calcite-type gallium orthoborate by HSE06 → computed E_gap 6.36 eV